* Ga-on-Hf substitutional defect near the amorphous HfO2/amorphous InGaZn4O7 heterointerface, 6.0 Å deep in the a-HfO2 layer measured from interface 2, bonded to 6 O: HSE (remark: one site in one model; a metastable level; involves a charge at which the stack's own anions bond to each other; a charge may be bound only by the small cell; this method missed its lab check) transition level above valence band of amorphous InGaZn4O7 (+1/0) 2.21 eV, transition level below conduction band of amorphous InGaZn4O7 (+1/0) 0.26 eV, transition level above valence band of amorphous HfO2 (+1/0) 2.06 eV, transition level below conduction band of amorphous HfO2 (+1/0) 3.50 eV